DFT results

1. Hf3NiO in Cmcm: r²SCAN density ρ 13.14 g cm⁻³, average nearest-neighbor distance 2.341 Å, unit-cell parameter a 3.297 Å, lattice constant b 10.81 Å, lattice parameter c 8.650 Å, O–neighbour distance averaged over the 6 closest atoms 2.275 Å
2. InSnBi intermetallic in I4mm, tetragonal, (100) face, 9.0 Å film: PET-OMat-S (machine-learned potential) surface energy σ 0.33 J/m²
3. HfZrCu3 intermetallic in Cmcm, orthorhombic, (001) face, 8.4 Å film: vdW-DF3-opt2 work function 4.30 eV
4. Y3InO (yttrium indium oxide) in P63/mmc, hexagonal, neutral hydrogen interstitial defect, 30-atom cell: TM density of states within about 0.4 eV of the Fermi energy 0.749 states/eV per atom
5. La4GeSb in P21/m, monoclinic: HSEsol calculated energy gap 0.00 eV
6. BaPd2Au intermetallic in R-3m, rhombohedral, (10-10) face, 8.0 Å film: r2SCAN+SOC density of states within about 0.2 eV of the Fermi energy 0.432 states/eV per atom
7. SrZn2As2 (strontium zinc arsenide), slab cut parallel to the (100) plane, about 8 Å thick (on the ordered crystal's own axes): PBEsol (remark: doubtful: the gap is so narrow that the bands may be crossed or inverted) calculated Eg^dir 0.072 eV
8. HfTa3V8 intermetallic in P3m1, trigonal, neutral tantalum-site vacancy (next to 1 Hf, 3 Ta and 12 V), 36-atom cell: PBEsol density of states within about 0.4 eV of the Fermi energy 1.220 states/eV per atom
9. Al4PAs3 in P3m1, (11-20) surface, 4.0 Å film: r2SCAN+rVV10 surface energy σ 0.80 J/m²
10. AuInSb (gold indium antimonide) in P3m1, trigonal: r²SCAN ΔHf -0.09 eV/atom
11. Ta7Ir6 intermetallic in R-3m, rhombohedral, (10-11) face, 4.5 Å film: r2SCAN+SOC work function 4.37 eV
12. SrBiO2Br in P21/m, monoclinic: HSE06 ΔHf -1.99 eV/atom
13. MoRu4Al3 in I4/mmm, neutral Ru-on-Mo antisite, 32-atom cell: v2-sregTM density of states within about 0.4 eV of the Fermi energy 0.569 states/eV per atom
14. Pd2Au5Ag intermetallic in Pbam, orthorhombic: LDA density of states within about 0.4 eV of the Fermi energy 0.359 states/eV per atom
15. Cs5AuBr4 in I4/mmm, (100) surface, 10.2 Å film: PBEsol electron affinity χ 1.70 eV
16. ZrSe3 (zirconium selenide) in P21/m, monoclinic, zinc replacing selenium (site 2 of 3), 1 in 24: HSE06 (remark: doubtful: it includes the strain energy of another functional's geometry) energy of substitution 0.68 eV
17. La3RhSe2 (lanthanum rhodium selenide), slab cut parallel to the (001) plane, about 9 Å thick (on the ordered crystal's own axes), with S for the outermost Se: HSE06 calculated energy gap 0.00 eV
18. Mg2Ac4Ni2O11N in Pm, monoclinic, close pair: r2SCAN+rVV10 net spin magnetization integrated over the cell 2 Bohr magnetons, highest spin magnetic moment among all atomic sites 0.824 Bohr magnetons
19. Ba4AsSe2 in Cmcm, orthorhombic: r2SCAN+D3(BJ)-ATM+SOC density of states within about 0.4 eV of the Fermi energy 0.556 states/eV per atom
20. Sc2GeSe in R-3m, (10-10) surface, 4.4 Å film: HSE06 (remark: doubtful: it includes the strain energy of another functional's geometry) surface energy σ 1.10 J/m²
21. Nb2V3Mo2 intermetallic in R-3m, rhombohedral, (0001) face, 18.7 Å film: optB88-vdW work function 3.55 eV
22. Pd4Au2Cu5 in C2/m, (001) surface, 11.6 Å film: LDA (remark: doubtful: it includes the strain energy of another functional's geometry) surface energy σ 2.13 J/m²
23. NbRh5In4 intermetallic in P4/mmm, tetragonal: MACE-MPA-0 (machine-learned potential) Voigt–Reuss–Hill shear modulus 49.54 GPa, Hill-averaged Young's modulus 133.7 GPa, C11 201.7 GPa, C12 93.71 GPa, C13 141.8 GPa, C33 188.7 GPa
24. Mg5Ta3N8 in R-3m, neutral N vacancy (next to 3 Mg and 3 Ta), 32-atom cell, from the pure elements: SCAN+rVV10 (remark: doubtful: it includes the strain energy of another functional's geometry) ΔEf 4.01 eV